DFT results

formula	symmetry	system	method	result
trigonal Hf₃NbS₈	P-3m1	-	vdW-DF3-opt2	density of states within about 0.4 eV of the Fermi level 0.233 states/eV per atom
trigonal HfTi₃C₂Se₂	P3m1	substitutional B impurity at the C site (B_C) (next to 3 Hf and 3 Ti), 1-in-8 replacement	DFT-PBEsol	substitution energy 0.65 eV